Calculated properties

PET-OMat-S (machine-learned potential) predicts that K2CdGeSe4 in I-42m has a bulk modulus of 20 GPa.

hybrid DFT (HSE06) predicts that Sr3AsClBr2 in P4/mmm has a bulk modulus of 32 GPa.

PET-MAD-S 1.6 (machine-learned potential) predicts that rhombohedral sodium barium antimonide Na<sub>4</sub>BaSb<sub>2</sub> in No. 166 has a bulk modulus of 23 GPa.

hybrid DFT (HSE06) gives tetragonal lanthanum nickel carbide La<sub>2</sub>NiC<sub>2</sub> in No. 139 a bulk modulus of 97 GPa.